{"formula": "bixbyite In2O3", "sg": "Ia-3", "case": "N on O's site next to Ti on In's site, charge +1, spin 1/2, on the In site with 6 O at a mean 2.19 Å, about C1 symmetry, nucleus: In with 5 O at 2.18 to 2.21 Å and 1 N at 2.28 Å, 2.28 Å from the atom with the most spin", "xc": "DD-PBE0 on HSE06 geometries", "remark": "this charge is never the stable one; the isotropic part lacks core polarization", "¹¹⁵In isotropic hyperfine constant [MHz]": -120, "¹¹⁵In anisotropic HF coupling A_aniso (A∥ = A_iso + 2A_aniso) [MHz]": 2.06}